Calculated properties

- Ta3NbC (C2/m), (110) surface, 6.3 Å film: HSE (remark: doubtful: it includes the strain energy of another functional's geometry) surface energy σ 3.4 J m-2
- V10Mo (C2/m): GGA-PBEsol bulk modulus 204 GPa
- Ni6Ag2Co3CuSn4 (Cm): PET-OMat-S (machine-learned potential) bulk modulus 137 GPa
- Ga4Al2AsSb5 (P3m1), Sn substituting for Sb (site 3 of 5), 1 in 20: LDA (remark: doubtful: the moment doesn't fit the electron count, so bands are partly filled on this k-mesh) net spin magnetization integrated over the cell 0.545 μB, maximum site-projected spin moment 0.137 μB
- Ag3Ca3As2Sb (P31m), neutral V_Ca center, 27-atom supercell, referenced to the pure elements: HSE (remark: doubtful: it includes the strain energy of another functional's geometry) ΔEf 3.6 eV
- (11-20) InZr4GeN2 surface (P-6m2), film thickness 6.5 Å: HISS theoretical band-gap energy 0.0 eV
- CrMn2GeN (I4/mcm): r²SCAN (remark: doubtful) C11 235.8 GPa, C12 18.72 GPa, C13 27.92 GPa, C33 193.9 GPa, C44 -16.69 GPa
- (100) AuNb5 surface (Cmmm), film thickness 4.6 Å: r²SCAN surface energy σ 2.1 J m-2
- AlInS2Se (Cmc2_1), nanosheet, 2L: HSE12 VBM depth below vacuum 7.4 eV
- Co4Cu (R-3m), (10-11) surface, 8.5 Å film: r²SCAN net magnetization 1.5 μB per atom
- Sc5NO5 (C2/m), neutral V_Sc center (site 1 of 3), calculated in a cell of 33 atoms: GGA-PBEsol average DOS within approximately ±0.4 eV of the Fermi level 0.198 states/eV per atom
- NaCl-type magnesium selenide, Mo_Mg center, 1 in every 27 substituted: GGA-PBEsol (remark: doubtful: the moment doesn't fit the electron count, so bands are partly filled on this k-mesh) theoretical width of the largest electronic gap close to EF 1.057 eV, theoretical highest occupied to lowest unoccupied eigenvalue gap 0.000 eV [observed: undoped MgSe (zinc blende, F-43m): band gap 4.05 eV (300 K)]
- (101) Au3Mg5 surface (I4/mcm), film thickness 11.9 Å: TASK average DOS within approximately ±0.2 eV of the Fermi level 0.294 states/eV per atom
- (11-20) NiFe3Mn surface (R3m), film thickness 6.1 Å: HSE12s maximum site-projected spin moment 4.215 μB
- Li6PO5Br (F-43m), neutral O vacancy (4-fold site), 52-atom cell: HSE theoretical width of the largest electronic gap close to EF 5.927 eV, theoretical highest occupied to lowest unoccupied eigenvalue gap 5.927 eV
- NiCs2P2S6 (P2_1/c), neutral V_P center, calculated in a cell of 44 atoms: GGA-PBEsol (remark: doubtful: two programs disagree under PBEsol) net spin magnetization integrated over the cell 3 μB
- PbMn2Sc2Si (Imma): optB88-vdW net magnetization 0.9 μB per atom
- (101) In4AgAu surface (P4/mmm), film thickness 3.8 Å: r²SCAN (remark: doubtful) E_vac − EF 4.0 eV
- CrHfS2Te2 (P2/m): HSE maximum site-projected spin moment 3.056 μB
- iridium triarsenide (Im-3), Pd_Ir center, 1 in every 8 substituted: GGA-PBEsol substitution energy E_sub 1.2 eV
- (100) CuV3 surface (Cmmm), film thickness 9.2 Å: optB88-vdW average DOS within approximately ±0.2 eV of the Fermi level 1.126 states/eV per atom
- (100) Ga3PAs2 surface (C2), film thickness 11.8 Å: r²SCAN average nearest-neighbor distance ⟨dNN⟩ 2.383 Å, film thickness (nucleus to nucleus) 10.50 Å, smallest interatomic separation 2.323 Å
- rutile-type ruthenium dioxide, Co_Ru center, 12.5% Co doping: HSE average DOS within approximately ±0.4 eV of the Fermi level 0.238 states/eV per atom
- SnAu2In2 (P2_1/m): GGA-PBEsol bulk modulus 75 GPa